Relaxed structures from a DFT study of these cases:
- H2 adsorbed on wurtzite CoO(0001) with 5.7 bridging OH per nm² (a model of cobalt's native oxide), carrying the product of O-H* + Mo(NMe2)4 → O-Mo(NMe2)3* + HNMe2
- the reaction Mo(NMe2)3* + H2 → MoH(NMe2)2* + HNMe2 on wurtzite CoO(0001) with 5.7 bridging OH per nm² (a model of cobalt's native oxide), carrying the product of O-H* + Mo(NMe2)4 → O-Mo(NMe2)3* + HNMe2

They can include metastable forms and reference structures, such as a clean host or a free molecule. Learned potentials proposed many of the starting structures, and made any amorphous part.

A slab (C6Co48H33MoN3O56, net moment 2 μB), relaxed in r2SCAN+rVV10 with the first 40 atoms held:
147
Lattice="12.7368 0 0 -6.3684 11.0304 0 0 0 27.5" pbc="T T F"
H 1.754 0.906 6.001
H 8.122 0.905 6.001
H 0.161 3.662 6
H 6.529 3.664 6.001
H -1.429 6.42 6.001
H 4.937 6.42 6.001
H -3.023 9.176 6.001
H 3.343 9.178 6.001
O 1.616 0.842 6.953
O 7.983 0.842 6.953
O 4.662 0.851 7.036
O 11.029 0.853 7.035
O 0.023 3.598 6.952
O 3.07 3.609 7.035
O 6.391 3.6 6.953
O 9.437 3.61 7.036
O -1.568 6.356 6.953
O 1.477 6.366 7.036
O 4.799 6.357 6.953
O 7.845 6.368 7.035
O -3.161 9.113 6.953
O -0.115 9.124 7.035
O 3.206 9.114 6.953
O 6.253 9.126 7.036
Co -0.131 1.685 7.573
Co 6.238 1.686 7.574
Co -1.722 4.443 7.574
Co 4.645 4.444 7.574
Co -3.314 7.199 7.574
Co 3.053 7.201 7.574
Co -4.906 9.958 7.574
Co 1.46 9.959 7.574
Co 3.228 1.888 7.74
Co 9.595 1.89 7.74
Co 1.635 4.645 7.739
Co 8.002 4.647 7.74
Co 0.044 7.403 7.741
Co 6.411 7.405 7.74
Co -1.55 10.16 7.74
Co 4.818 10.162 7.739
O 6.3 1.773 9.522
O -0.062 1.859 9.534
O -1.619 4.589 9.547
O 4.791 4.565 9.497
O 3.172 7.325 9.51
O -3.247 7.393 9.513
O 1.563 10.046 9.52
O -4.856 10.172 9.511
O 3.251 1.792 9.691
O 9.467 1.926 9.678
O 1.597 4.556 9.734
O 7.974 4.664 9.702
O 0.02 7.335 9.696
O 6.372 7.415 9.691
O -1.543 10.091 9.711
O 4.746 10.164 9.674
Co 7.903 0.861 10.147
Co 6.377 3.62 10.118
Co 4.768 6.406 10.132
Co -1.664 6.452 10.139
Co -3.257 9.249 10.131
Co 1.552 0.969 10.178
Co 3.163 9.161 10.192
Co 11.063 0.989 10.297
Co 3.255 3.64 10.293
Co -0.07 3.659 10.272
Co 1.63 6.441 10.326
Co 9.546 3.748 10.417
Co 7.955 6.511 10.384
Co 0.035 9.171 10.409
Co 6.337 9.273 10.352
Co 4.801 0.879 10.46
O 7.923 0.671 12.05
O 6.465 3.432 12.023
O 4.82 6.209 12.034
O -3.359 9.308 12.038
O 1.608 1.068 12.099
O -1.735 6.502 12.06
O 3.271 9.017 12.093
O 10.909 1.061 12.228
O -0.035 3.637 12.282
O 3.328 3.619 12.272
O 1.697 6.425 12.325
O 6.254 9.286 12.31
O 9.531 3.827 12.417
O 7.892 6.558 12.379
O 0.074 9.092 12.407
O 4.791 0.814 12.478
Co 1.665 4.526 12.562
Co -0.078 1.753 12.78
Co 5.003 4.461 12.803
Co -3.217 7.53 12.808
Co 6.482 1.695 12.877
Co 9.285 1.899 12.859
Co 7.801 4.653 12.873
Co -1.549 4.753 12.901
Co -0.042 7.201 12.862
Co 3.388 7.273 12.852
Co 6.182 7.419 12.851
Co -1.676 9.934 12.915
Co 1.76 9.98 12.886
Co -4.892 10.252 12.863
Co 4.648 10.236 13.026
Co 3.143 1.792 13.051
O -0.087 0.399 14.173
O -2.237 8.515 14.249
O 7.877 2.018 14.268
O 6.346 4.74 14.252
O -0.613 5.899 14.262
O 4.772 7.488 14.273
O 3.107 10.32 14.303
O -3.834 10.722 14.458
H 1.497 4.012 14.638
H 3.266 4.399 14.748
H 7.75 2.793 14.826
H 6.2 5.519 14.802
H -1.644 7.981 14.791
H -3.375 9.942 14.812
H 9.321 0.023 14.909
H 10.96 1.824 14.935
H 4.671 8.228 14.882
N 2.748 2.355 15.016
H -0.042 5.552 14.953
C 2.449 3.781 15.152
H 4.798 2.721 15.438
H -1.783 3.548 15.402
Mo 1.15 1.002 15.492
H 4.27 1.036 15.638
C 11.181 2.519 15.748
C 3.976 2.075 15.781
N -0.185 2.38 16.169
H 2.306 4.086 16.196
H 10.471 2.31 16.568
H -3.007 10.291 16.812
H 3.833 2.26 16.856
H -0.011 4.298 17.07
N 1.425 0.019 17.158
H -4.22 9.049 17.183
C 0.085 3.222 17.307
C -3.893 10.075 17.406
H 1.092 3.047 17.694
H 12.297 0.587 17.943
H -0.621 3.028 18.132
H 6.294 9.89 18.103
C -6.013 10.901 18.136
H -3.602 10.105 18.464
H 0.74 0.029 19.153

A slab (C6Co48H35MoN3O56, net moment 2 μB), relaxed in r2SCAN+rVV10 with the first 40 atoms held:
149
Lattice="12.7368 0 0 -6.3684 11.0304 0 0 0 27.5" pbc="T T F"
H 1.754 0.906 6.001
H 8.122 0.905 6.001
H 0.161 3.662 6
H 6.529 3.664 6.001
H -1.429 6.42 6.001
H 4.937 6.42 6.001
H -3.023 9.176 6.001
H 3.343 9.178 6.001
O 1.616 0.842 6.953
O 7.983 0.842 6.953
O 4.662 0.851 7.036
O 11.029 0.853 7.035
O 0.023 3.598 6.952
O 3.07 3.609 7.035
O 6.391 3.6 6.953
O 9.437 3.61 7.036
O -1.568 6.356 6.953
O 1.477 6.366 7.036
O 4.799 6.357 6.953
O 7.845 6.368 7.035
O -3.161 9.113 6.953
O -0.115 9.124 7.035
O 3.206 9.114 6.953
O 6.253 9.126 7.036
Co -0.131 1.685 7.573
Co 6.238 1.686 7.574
Co -1.722 4.443 7.574
Co 4.645 4.444 7.574
Co -3.314 7.199 7.574
Co 3.053 7.201 7.574
Co -4.906 9.958 7.574
Co 1.46 9.959 7.574
Co 3.228 1.888 7.74
Co 9.595 1.89 7.74
Co 1.635 4.645 7.739
Co 8.002 4.647 7.74
Co 0.044 7.403 7.741
Co 6.411 7.405 7.74
Co -1.55 10.16 7.74
Co 4.818 10.162 7.739
O 6.315 1.768 9.524
O -0.058 1.875 9.547
O 4.768 4.527 9.509
O -1.617 4.598 9.542
O 3.154 7.282 9.51
O -3.257 7.391 9.508
O 1.564 10.053 9.511
O -4.872 10.188 9.519
O 3.238 1.803 9.709
O 9.506 1.919 9.692
O 1.611 4.545 9.687
O 7.972 4.666 9.704
O 0.041 7.313 9.696
O 6.357 7.417 9.692
O -1.535 10.093 9.703
O 4.721 10.177 9.682
Co 7.925 0.864 10.137
Co 6.374 3.618 10.117
Co 4.758 6.376 10.117
Co -1.657 6.462 10.125
Co 3.147 9.119 10.149
Co -3.256 9.254 10.076
Co 1.541 0.987 10.219
Co 11.098 0.998 10.348
Co -0.043 3.695 10.277
Co 6.316 9.275 10.331
Co 4.8 0.884 10.445
Co 3.22 3.65 10.367
Co 9.556 3.754 10.408
Co 1.627 6.383 10.397
Co 7.943 6.515 10.382
Co 0.043 9.151 10.381
O 7.994 0.649 12.042
O 6.51 3.418 12.023
O 4.838 6.189 12.018
O -1.775 6.565 12.04
O 3.206 8.907 12.048
O -3.329 9.322 11.988
O 1.59 1.062 12.162
O 11.01 1.035 12.313
O -0.182 3.725 12.267
O 1.654 6.255 12.349
O 6.211 9.313 12.314
O 3.427 3.574 12.366
O 9.53 3.817 12.411
O 7.865 6.588 12.377
O 0.089 9.054 12.375
O 4.831 0.779 12.463
Co 1.654 4.113 12.582
Co -4.884 10.228 12.702
Co 6.532 1.667 12.841
Co 5.077 4.465 12.82
Co -0.01 7.144 12.82
Co 3.321 7.14 12.828
Co -3.249 7.558 12.799
Co -1.629 9.897 12.845
Co -0.037 1.919 12.905
Co 9.34 1.888 12.861
Co 7.826 4.669 12.852
Co -1.627 4.845 12.926
Co 6.137 7.425 12.853
Co 1.755 9.938 12.865
Co 4.531 10.172 12.873
Co 3.19 1.753 13.094
O 4.712 7.471 14.248
O -2.288 8.583 14.245
O 7.91 1.995 14.256
O 6.43 4.747 14.274
O -0.702 5.991 14.284
O 3.129 10.233 14.277
O -4.069 10.599 14.447
O -0.011 1.021 14.636
H -3.498 9.856 14.72
H 7.778 2.793 14.782
H 6.297 5.538 14.811
H -1.689 8.028 14.761
H 4.553 8.245 14.802
H 3.029 11.002 14.85
H -0.034 5.602 14.855
H 2.676 3.972 15.124
N 3.307 1.957 15.172
H 4.431 3.745 15.225
H 4.428 0.167 15.395
H 5.394 1.648 15.382
H -0.003 3.578 15.369
C 3.463 3.361 15.573
Mo 1.449 1.032 15.672
C 4.447 1.206 15.723
H 10.729 1.611 15.956
H 10.05 1.813 16.194
C 0.272 3.687 16.421
H -4.933 8.684 16.443
H 0.908 4.579 16.533
H 3.43 3.476 16.662
H -3.379 9.507 16.683
H 4.449 1.234 16.822
N 0.943 2.494 16.889
H -0.645 3.867 16.998
C -4.398 9.423 17.058
N -5.07 10.712 17.079
H 5.764 9.899 17.499
H 12.315 0.581 17.894
C 6.461 10.653 17.892
H -4.34 9.029 18.08
C 1.278 2.6 18.294
H 1.956 3.444 18.478
H 1.758 1.687 18.643
H 0.376 2.781 18.896
H 6.702 10.375 18.927

A slab (C6Co48H35MoN3O56, net moment 2 μB), relaxed in r2SCAN+rVV10 with the first 40 atoms held:
149
Lattice="12.7368 0 0 -6.3684 11.0304 0 0 0 27.5" pbc="T T F"
H 1.754 0.906 6.001
H 8.122 0.905 6.001
H 0.161 3.662 6
H 6.529 3.664 6.001
H -1.429 6.42 6.001
H 4.937 6.42 6.001
H -3.023 9.176 6.001
H 3.343 9.178 6.001
O 1.616 0.842 6.953
O 7.983 0.842 6.953
O 4.662 0.851 7.036
O 11.029 0.853 7.035
O 0.023 3.598 6.952
O 3.07 3.609 7.035
O 6.391 3.6 6.953
O 9.437 3.61 7.036
O -1.568 6.356 6.953
O 1.477 6.366 7.036
O 4.799 6.357 6.953
O 7.845 6.368 7.035
O -3.161 9.113 6.953
O -0.115 9.124 7.035
O 3.206 9.114 6.953
O 6.253 9.126 7.036
Co -0.131 1.685 7.573
Co 6.238 1.686 7.574
Co -1.722 4.443 7.574
Co 4.645 4.444 7.574
Co -3.314 7.199 7.574
Co 3.053 7.201 7.574
Co -4.906 9.958 7.574
Co 1.46 9.959 7.574
Co 3.228 1.888 7.74
Co 9.595 1.89 7.74
Co 1.635 4.645 7.739
Co 8.002 4.647 7.74
Co 0.044 7.403 7.741
Co 6.411 7.405 7.74
Co -1.55 10.16 7.74
Co 4.818 10.162 7.739
O 6.314 1.767 9.524
O -0.058 1.876 9.546
O 4.77 4.526 9.509
O -1.616 4.599 9.542
O 3.154 7.281 9.51
O -3.257 7.392 9.508
O 1.564 10.053 9.511
O -4.872 10.189 9.519
O 3.239 1.803 9.709
O 9.504 1.919 9.691
O 1.612 4.546 9.686
O 7.972 4.666 9.704
O 0.041 7.314 9.695
O 6.358 7.417 9.692
O -1.535 10.094 9.703
O 4.72 10.175 9.681
Co 7.924 0.863 10.137
Co 6.375 3.617 10.119
Co 4.759 6.375 10.117
Co -1.657 6.463 10.125
Co 3.147 9.118 10.148
Co -3.256 9.255 10.076
Co 1.54 0.99 10.219
Co 11.098 0.999 10.343
Co -0.041 3.697 10.278
Co 6.316 9.275 10.331
Co 4.799 0.885 10.449
Co 3.22 3.65 10.368
Co 9.556 3.755 10.407
Co 1.627 6.383 10.398
Co 7.943 6.515 10.382
Co 0.042 9.151 10.381
O 7.993 0.649 12.042
O 6.513 3.415 12.025
O 4.839 6.188 12.018
O -1.776 6.565 12.04
O 3.204 8.904 12.048
O -3.33 9.325 11.988
O 1.585 1.067 12.162
O 11.007 1.03 12.308
O -0.184 3.715 12.268
O 1.653 6.254 12.35
O 6.21 9.312 12.314
O 3.428 3.574 12.366
O 9.53 3.817 12.409
O 7.866 6.588 12.378
O 0.087 9.054 12.375
O 4.83 0.783 12.469
Co 1.651 4.108 12.575
Co -4.886 10.231 12.698
Co 6.535 1.666 12.847
Co 5.079 4.463 12.818
Co -0.01 7.144 12.821
Co 3.32 7.138 12.828
Co -3.248 7.56 12.798
Co -1.631 9.9 12.847
Co -0.045 1.907 12.91
Co 9.342 1.887 12.856
Co 7.826 4.669 12.854
Co -1.625 4.844 12.923
Co 6.138 7.424 12.854
Co 1.753 9.937 12.863
Co 4.528 10.168 12.872
Co 3.184 1.756 13.1
O 4.712 7.471 14.248
O -2.289 8.586 14.245
O 7.924 1.987 14.259
O 6.428 4.745 14.274
O -0.701 5.988 14.283
O 3.125 10.236 14.276
O -4.069 10.611 14.441
O -0.029 1.015 14.643
H -3.498 9.867 14.714
H 7.796 2.779 14.794
H 6.295 5.533 14.813
H -1.69 8.035 14.763
H 4.553 8.244 14.803
H 3.016 11.011 14.84
H -0.033 5.596 14.851
H 2.632 3.976 15.131
N 3.284 1.968 15.178
H 4.389 3.767 15.223
H 4.417 0.185 15.414
H 5.374 1.672 15.382
H -0.017 3.558 15.358
C 3.427 3.373 15.576
Mo 1.432 1.027 15.675
C 4.431 1.228 15.731
H 7.704 8.691 16.333
C 0.23 3.664 16.417
H 0.838 4.572 16.554
H -3.443 9.422 16.639
H 3.399 3.489 16.666
H 4.438 1.267 16.83
N 0.919 2.484 16.893
H -0.705 3.814 16.974
C -4.472 9.37 16.993
N -5.082 10.689 17.071
H 5.75 9.899 17.526
H 12.326 0.58 17.916
C 6.46 10.646 17.906
H -4.45 8.922 17.993
C 1.247 2.602 18.298
H 1.916 3.455 18.479
H 1.737 1.698 18.654
H 0.342 2.775 18.897
H 6.717 10.367 18.936
H -3.119 10.918 18.933
H -2.659 10.861 19.516

A slab (C6Co48H33MoN3O56, net moment 2 μB), relaxed in r2SCAN+rVV10 with the first 40 atoms held:
147
Lattice="12.7368 0 0 -6.3684 11.0304 0 0 0 27.5" pbc="T T F"
H 1.754 0.906 6.001
H 8.122 0.905 6.001
H 0.161 3.662 6
H 6.529 3.664 6.001
H -1.429 6.42 6.001
H 4.937 6.42 6.001
H -3.023 9.176 6.001
H 3.343 9.178 6.001
O 1.616 0.842 6.953
O 7.983 0.842 6.953
O 4.662 0.851 7.036
O 11.029 0.853 7.035
O 0.023 3.598 6.952
O 3.07 3.609 7.035
O 6.391 3.6 6.953
O 9.437 3.61 7.036
O -1.568 6.356 6.953
O 1.477 6.366 7.036
O 4.799 6.357 6.953
O 7.845 6.368 7.035
O -3.161 9.113 6.953
O -0.115 9.124 7.035
O 3.206 9.114 6.953
O 6.253 9.126 7.036
Co -0.131 1.685 7.573
Co 6.238 1.686 7.574
Co -1.722 4.443 7.574
Co 4.645 4.444 7.574
Co -3.314 7.199 7.574
Co 3.053 7.201 7.574
Co -4.906 9.958 7.574
Co 1.46 9.959 7.574
Co 3.228 1.888 7.74
Co 9.595 1.89 7.74
Co 1.635 4.645 7.739
Co 8.002 4.647 7.74
Co 0.044 7.403 7.741
Co 6.411 7.405 7.74
Co -1.55 10.16 7.74
Co 4.818 10.162 7.739
O 6.313 1.767 9.524
O -0.059 1.875 9.547
O 4.77 4.526 9.509
O -1.614 4.597 9.543
O 3.154 7.278 9.51
O -3.255 7.392 9.508
O 1.564 10.052 9.511
O -4.871 10.191 9.519
O 3.238 1.803 9.709
O 9.503 1.919 9.691
O 1.61 4.547 9.684
O 7.973 4.667 9.704
O 0.042 7.313 9.696
O 6.359 7.418 9.692
O -1.536 10.094 9.703
O 4.72 10.173 9.681
Co 7.923 0.862 10.137
Co 6.375 3.617 10.118
Co 4.76 6.375 10.116
Co -1.655 6.461 10.125
Co 3.146 9.116 10.148
Co -3.256 9.254 10.077
Co 1.54 0.99 10.221
Co 11.096 0.996 10.341
Co -0.04 3.696 10.281
Co 6.318 9.275 10.331
Co 4.798 0.885 10.447
Co 3.219 3.653 10.367
Co 9.557 3.754 10.406
Co 1.627 6.382 10.401
Co 7.945 6.515 10.383
Co 0.042 9.15 10.38
O 7.988 0.645 12.042
O 6.517 3.415 12.024
O 4.844 6.191 12.017
O -1.775 6.563 12.04
O 3.2 8.899 12.048
O -3.332 9.326 11.989
O 1.582 1.074 12.165
O 10.997 1.022 12.306
O -0.187 3.706 12.271
O 6.212 9.315 12.314
O 3.432 3.58 12.364
O 9.53 3.814 12.409
O 1.656 6.247 12.352
O 7.868 6.588 12.378
O 0.085 9.051 12.375
O 4.826 0.783 12.468
Co 1.648 4.098 12.565
Co -4.885 10.235 12.702
Co 6.531 1.665 12.846
Co 5.083 4.465 12.815
Co -0.008 7.138 12.818
Co 3.322 7.132 12.828
Co -3.246 7.56 12.799
Co -1.631 9.9 12.846
Co -0.062 1.891 12.907
Co 9.335 1.886 12.855
Co 7.828 4.668 12.853
Co -1.623 4.84 12.923
Co 6.141 7.426 12.853
Co 1.751 9.933 12.862
Co 4.525 10.16 12.873
Co 3.185 1.765 13.095
O 4.714 7.471 14.247
O -2.288 8.587 14.246
O 7.919 1.986 14.261
O 6.431 4.743 14.274
O -0.7 5.986 14.282
O 3.122 10.231 14.277
O -4.072 10.61 14.447
O -0.026 1.016 14.644
H -3.501 9.867 14.721
H 7.791 2.781 14.792
H 6.298 5.533 14.812
H -0.03 5.593 14.848
H -1.688 8.034 14.762
H 4.554 8.241 14.805
H 3.014 11.008 14.838
H 2.63 3.986 15.124
N 3.286 1.979 15.172
H 4.388 3.781 15.214
H 4.428 0.202 15.395
H 5.376 1.694 15.385
H -0.034 3.56 15.36
C 3.428 3.386 15.569
Mo 1.438 1.038 15.674
C 4.435 1.241 15.724
C 0.216 3.668 16.418
H -4.898 8.689 16.468
H 0.815 4.582 16.553
H 3.4 3.503 16.659
H -3.356 9.539 16.688
H 4.435 1.268 16.824
N 0.921 2.496 16.888
H -0.719 3.807 16.978
C -4.371 9.443 17.072
N -5.062 10.721 17.086
H 5.794 9.87 17.527
H 12.302 0.566 17.881
C 6.471 10.651 17.901
H -4.299 9.059 18.097
C 1.257 2.614 18.292
H 1.914 3.476 18.472
H 1.762 1.714 18.641
H 0.353 2.772 18.897
H 6.72 10.404 18.942

A slab (C4Co48H28MoN2O56, net moment 2 μB), relaxed in r2SCAN+rVV10 with the first 40 atoms held:
139
Lattice="12.7368 0 0 -6.3684 11.0304 0 0 0 27.5" pbc="T T F"
H 1.754 0.906 6.001
H 8.122 0.905 6.001
H 0.161 3.662 6
H 6.529 3.664 6.001
H -1.429 6.42 6.001
H 4.937 6.42 6.001
H -3.023 9.176 6.001
H 3.343 9.178 6.001
O 1.616 0.842 6.953
O 7.983 0.842 6.953
O 4.662 0.851 7.036
O 11.029 0.853 7.035
O 0.023 3.598 6.952
O 3.07 3.609 7.035
O 6.391 3.6 6.953
O 9.437 3.61 7.036
O -1.568 6.356 6.953
O 1.477 6.366 7.036
O 4.799 6.357 6.953
O 7.845 6.368 7.035
O -3.161 9.113 6.953
O -0.115 9.124 7.035
O 3.206 9.114 6.953
O 6.253 9.126 7.036
Co -0.131 1.685 7.573
Co 6.238 1.686 7.574
Co -1.722 4.443 7.574
Co 4.645 4.444 7.574
Co -3.314 7.199 7.574
Co 3.053 7.201 7.574
Co -4.906 9.958 7.574
Co 1.46 9.959 7.574
Co 3.228 1.888 7.74
Co 9.595 1.89 7.74
Co 1.635 4.645 7.739
Co 8.002 4.647 7.74
Co 0.044 7.403 7.741
Co 6.411 7.405 7.74
Co -1.55 10.16 7.74
Co 4.818 10.162 7.739
O 6.316 1.765 9.523
O -0.053 1.874 9.547
O 4.777 4.53 9.506
O -1.622 4.602 9.54
O 3.155 7.283 9.508
O -3.257 7.392 9.509
O 1.558 10.051 9.512
O -4.869 10.186 9.522
O 3.236 1.799 9.711
O 9.512 1.916 9.693
O 1.611 4.552 9.685
O 7.973 4.663 9.704
O 0.038 7.317 9.696
O 6.361 7.42 9.692
O -1.537 10.09 9.703
O 4.724 10.174 9.683
Co 7.928 0.863 10.135
Co 6.377 3.614 10.12
Co 4.761 6.38 10.113
Co -1.657 6.464 10.131
Co 3.145 9.121 10.144
Co -3.255 9.252 10.083
Co 1.54 0.983 10.23
Co -0.046 3.7 10.262
Co 3.223 3.654 10.348
Co 6.319 9.275 10.338
Co 4.802 0.88 10.444
Co 11.105 0.996 10.352
Co 9.556 3.752 10.409
Co 1.627 6.391 10.396
Co 7.944 6.512 10.383
Co 0.039 9.15 10.392
O 8.003 0.648 12.038
O 6.506 3.409 12.025
O 4.839 6.193 12.012
O -1.77 6.561 12.046
O 3.2 8.906 12.043
O -3.325 9.316 11.998
O 1.586 1.052 12.18
O -0.187 3.748 12.246
O 11.032 1.027 12.319
O 3.418 3.597 12.341
O 1.652 6.262 12.348
O 6.219 9.312 12.324
O 9.53 3.809 12.411
O 7.868 6.579 12.377
O 0.078 9.054 12.388
O 4.842 0.774 12.462
Co 1.643 4.133 12.569
Co -4.869 10.218 12.713
Co 5.077 4.47 12.812
Co -0.012 7.143 12.84
Co 3.322 7.143 12.828
Co -3.246 7.548 12.806
Co 6.544 1.661 12.85
Co 9.356 1.878 12.862
Co -0.028 1.955 12.896
Co 7.824 4.659 12.855
Co -1.635 4.843 12.936
Co 6.142 7.419 12.856
Co -1.639 9.895 12.884
Co 1.749 9.937 12.861
Co 4.528 10.163 12.865
Co 3.21 1.773 13.05
O 4.713 7.462 14.241
O 7.931 1.98 14.258
O 6.423 4.739 14.269
O -0.702 5.974 14.295
O -2.299 8.565 14.258
O 3.126 10.235 14.265
O -4.068 10.593 14.484
O -0.054 1.22 14.72
H 7.808 2.767 14.802
H 6.296 5.522 14.817
H -1.71 8.014 14.787
H 4.568 8.216 14.824
H -3.582 9.814 14.816
H 3.021 10.997 14.846
H -0.057 5.587 14.893
N 3.261 2.018 15.11
H 2.604 4.025 15.058
H 4.36 3.818 15.186
H 4.382 0.235 15.412
H 5.317 1.734 15.508
C 3.392 3.423 15.517
Mo 1.445 1.067 15.625
H 0.367 3.734 15.682
C 4.355 1.268 15.755
H 3.334 3.527 16.606
C 0.477 3.626 16.765
H -5.012 10.908 16.84
H 4.258 1.282 16.851
N 1.051 2.333 17.08
H 1.089 4.459 17.142
H -0.522 3.716 17.212
C 1.164 2.146 18.511
H 1.589 1.172 18.74
H 0.178 2.216 18.993
H 1.798 2.923 18.962

A slab (C6Co48H33MoN3O56), relaxed in r2SCAN+rVV10 with the first 40 atoms held:
147
Lattice="12.7368 0 0 -6.3684 11.0304 0 0 0 27.5" pbc="T T F"
H 1.754 0.906 6.001
H 8.122 0.905 6.001
H 0.161 3.662 6
H 6.529 3.664 6.001
H -1.429 6.42 6.001
H 4.937 6.42 6.001
H -3.023 9.176 6.001
H 3.343 9.178 6.001
O 1.616 0.842 6.953
O 7.983 0.842 6.953
O 4.662 0.851 7.036
O 11.029 0.853 7.035
O 0.023 3.598 6.952
O 3.07 3.609 7.035
O 6.391 3.6 6.953
O 9.437 3.61 7.036
O -1.568 6.356 6.953
O 1.477 6.366 7.036
O 4.799 6.357 6.953
O 7.845 6.368 7.035
O -3.161 9.113 6.953
O -0.115 9.124 7.035
O 3.206 9.114 6.953
O 6.253 9.126 7.036
Co -0.131 1.685 7.573
Co 6.238 1.686 7.574
Co -1.722 4.443 7.574
Co 4.645 4.444 7.574
Co -3.314 7.199 7.574
Co 3.053 7.201 7.574
Co -4.906 9.958 7.574
Co 1.46 9.959 7.574
Co 3.228 1.888 7.74
Co 9.595 1.89 7.74
Co 1.635 4.645 7.739
Co 8.002 4.647 7.74
Co 0.044 7.403 7.741
Co 6.411 7.405 7.74
Co -1.55 10.16 7.74
Co 4.818 10.162 7.739
O -0.037 1.82 9.534
O 6.295 1.787 9.521
O 4.715 4.533 9.524
O 3.208 7.344 9.499
O -3.235 7.368 9.528
O 1.554 10.054 9.523
O -4.848 10.155 9.523
O -1.624 4.583 9.551
O 3.19 1.781 9.676
O 9.468 1.923 9.677
O 1.607 4.553 9.707
O 7.942 4.652 9.705
O 0.01 7.325 9.7
O 6.369 7.393 9.689
O -1.544 10.077 9.705
O 4.737 10.172 9.667
Co 7.894 0.874 10.148
Co 6.323 3.63 10.144
Co 4.768 6.372 10.147
Co -3.252 9.228 10.133
Co -0.04 3.641 10.215
Co -1.658 6.434 10.174
Co 3.16 9.171 10.19
Co 1.539 0.924 10.279
Co 11.071 0.993 10.303
Co 1.66 6.427 10.262
Co 6.32 9.258 10.327
Co 4.771 0.883 10.402
Co 3.197 3.58 10.395
Co 9.524 3.745 10.399
Co 7.948 6.497 10.391
Co 0.038 9.163 10.398
O 7.923 0.694 12.051
O 6.42 3.478 12.052
O 4.886 6.235 12.055
O -1.672 6.46 12.133
O 3.285 9.054 12.091
O -3.318 9.271 12.054
O 1.726 1.046 12.218
O 10.924 1.103 12.227
O -0.028 3.544 12.192
O 1.769 6.512 12.231
O 6.242 9.326 12.273
O 4.841 0.717 12.425
O 9.503 3.839 12.41
O 3.139 3.878 12.418
O 7.924 6.573 12.392
O 0.097 9.094 12.415
Co 3.509 2.074 12.61
Co -0.002 1.707 12.808
Co 9.283 1.913 12.846
Co -1.521 4.642 12.786
Co 1.449 4.686 12.792
Co 0.043 7.206 12.784
Co 3.443 7.304 12.837
Co -3.175 7.495 12.833
Co -4.849 10.24 12.812
Co 6.451 1.708 12.876
Co 4.957 4.501 12.881
Co 7.772 4.668 12.883
Co 6.228 7.469 12.864
Co -1.652 9.884 12.89
Co 1.773 10.006 12.883
Co 4.639 10.267 13.017
O -0.055 5.517 14.048
O 12.45 0.407 14.22
O 7.866 2.047 14.256
O 6.36 4.773 14.295
O 4.809 7.555 14.278
O -2.237 8.548 14.291
O 3.093 10.339 14.326
O -4.665 9.829 14.719
H 7.716 2.83 14.799
H 6.229 5.571 14.822
H 4.701 8.329 14.843
H 9.285 0.075 14.885
H -1.597 8.143 14.883
H -3.811 9.408 14.914
H 0.037 5.488 15.004
H 10.867 1.85 15.123
H 2.856 2.88 15.147
H 4.079 0.673 15.258
Mo 0.592 0.174 15.85
C 2.332 2.598 16.075
H 1.337 3.042 16.055
C 3.569 0.557 16.228
N 2.247 1.151 16.203
C 11.009 2.158 16.159
H -1.606 3.252 16.189
H -2.845 10.525 16.465
H 7.104 7.749 16.572
N -0.575 1.489 16.725
H 10.095 1.924 16.724
H 2.9 3.025 16.912
H 4.188 1.051 16.988
H 4.73 8.574 16.996
N 6.51 9.722 17.043
H -4.325 8.827 17.084
C 7.367 8.573 17.252
H 4.501 10.31 17.26
C 5.15 9.464 17.486
C -0.366 1.874 18.106
H -0.266 2.965 18.2
H 7.265 8.213 18.283
H 0.536 1.406 18.5
H 5.128 9.279 18.568
H 11.519 1.573 18.73
